Simulation summary

With SevenNet-l3i5 (machine-learned potential), we obtain for tetragonal Y-Pt-Zn compound Y2PtZn (No. 123) a G_VRH of 22.28 GPa, a Young's modulus (Voigt–Reuss–Hill average) of 61.32 GPa, an elastic tensor component C11 of 115.0 GPa, an elastic tensor component C12 of 71.42 GPa, an elastic tensor component C13 of 68.43 GPa and an elastic tensor component C33 of 100.2 GPa. Calculations on rhombohedral Cd2SeTe (No. 160) with MACE-MPA-0 (machine-learned potential) yield a G_VRH of 12.93 GPa, a Young's modulus (Voigt–Reuss–Hill average) of 34.68 GPa, an elastic tensor component C11 of 58.37 GPa, an elastic tensor component C12 of 27.51 GPa, an elastic tensor component C13 of 23.03 GPa and an elastic tensor component C33 of 63.34 GPa. Calculations on HgZnS2 (P3m1) with Stillinger-Weber (force field) yield a G_VRH of 28.08 GPa, a Young's modulus (Voigt–Reuss–Hill average) of 76.04 GPa, an elastic tensor component C11 of 130.3 GPa, an elastic tensor component C12 of 67.34 GPa, an elastic tensor component C13 of 63.88 GPa and an elastic tensor component C33 of 130.0 GPa. Calculations on RuCo2Cu (Cm) with SevenNet-0 (machine-learned potential) yield a G_VRH of 35.73 GPa, a Young's modulus (Voigt–Reuss–Hill average) of 100.6 GPa, a ν_H of 0.408, a longitudinal sound velocity v_l (polycrystalline) of 4.841 km s⁻¹, a transverse sound velocity v_t of the polycrystalline aggregate of 1.907 km s⁻¹ and an elastic-constant Debye temperature T_D of 281.6 K. Calculations on orthorhombic InGa3As3Sb (No. 38) with DFT-PBEsol (remark: doubtful) yield a G_VRH of 33.20 GPa, a Young's modulus (Voigt–Reuss–Hill average) of 83.82 GPa, a ν_H of 0.262, an empirically predicted hardness H_V of 5.013 GPa, a longitudinal sound velocity v_l (polycrystalline) of 4.356 km s⁻¹ and a transverse sound velocity v_t of the polycrystalline aggregate of 2.472 km s⁻¹. With PET-MAD-S 1.6 (machine-learned potential), we obtain for tetragonal hafnium titanium nitride (HfTiN2) (No. 129) a G_VRH of 138.9 GPa, a Young's modulus (Voigt–Reuss–Hill average) of 346.4 GPa, an elastic tensor component C11 of 424.9 GPa, an elastic tensor component C12 of 204.3 GPa, an elastic tensor component C13 of 88.42 GPa and an elastic tensor component C33 of 447.1 GPa. With PBE+D3(BJ), we obtain for MgBr2 (R-3m) a G_VRH of 11.28 GPa, a Young's modulus (Voigt–Reuss–Hill average) of 28.59 GPa, an elastic tensor component C11 of 60.98 GPa, an elastic tensor component C12 of 16.42 GPa and an elastic tensor component C13 of 7.02 GPa. Calculations on zinc-blende SiGe (F-43m) with DFT-PBE yield a G_VRH of 56.19 GPa, a Young's modulus (Voigt–Reuss–Hill average) of 134.3 GPa, an elastic tensor component C11 of 130.5 GPa, an elastic tensor component C12 of 45.06 GPa and an elastic tensor component C44 of 67.50 GPa. With PET-MAD-S 1.6 (machine-learned potential), we obtain for rhombohedral indium gallium antimonide (InGaSb2) (No. 166) a G_VRH of 22.92 GPa, a Young's modulus (Voigt–Reuss–Hill average) of 60.15 GPa, an elastic tensor component C11 of 81.66 GPa, an elastic tensor component C12 of 32.25 GPa, an elastic tensor component C13 of 45.92 GPa and an elastic tensor component C33 of 69.03 GPa. With PET-OMat-S (machine-learned potential), we obtain for hexagonal WN (tungsten mononitride) (No. 194) a G_VRH of 205.5 GPa, a Young's modulus (Voigt–Reuss–Hill average) of 519.4 GPa, an elastic tensor component C11 of 636.7 GPa, an elastic tensor component C12 of 261.7 GPa, an elastic tensor component C13 of 201.7 GPa and an elastic tensor component C33 of 693.0 GPa. When WN (phase not stated) is measured, the Young's modulus is 390 GPa (single crystal). Calculations on rhombohedral Mg2Hg2TeSe3 (No. 160) with PET-OMat-S (machine-learned potential) yield a G_VRH of 13.38 GPa, a Young's modulus (Voigt–Reuss–Hill average) of 36.06 GPa, an elastic tensor component C11 of 61.45 GPa, an elastic tensor component C12 of 30.64 GPa, an elastic tensor component C13 of 26.11 GPa and an elastic tensor component C33 of 67.16 GPa. With PET-OMat-S (machine-learned potential), we obtain for monoclinic hafnium tin sulfide (HfSnS4) (No. 14) a G_VRH of 32.91 GPa, a Young's modulus (Voigt–Reuss–Hill average) of 83.76 GPa and a structural energy difference relative to the R-3m form of -151.0 meV atom⁻¹.